We ran r2SCAN shifted to the HSE06 gap on orthorhombic LiLaZr2N4 in Cmcm, #63 and found that its calculated blueshift of the absorption onset from the bandgap is 0.69 eV, its direct absorption edge (α = 10 μm⁻¹) is 2.22 eV, its direct optical absorption coefficient α at λ = 589 nm is 8.3 per μm and its photovoltaic efficiency limit of a 0.5 μm film from direct optical transitions is 14.7 %.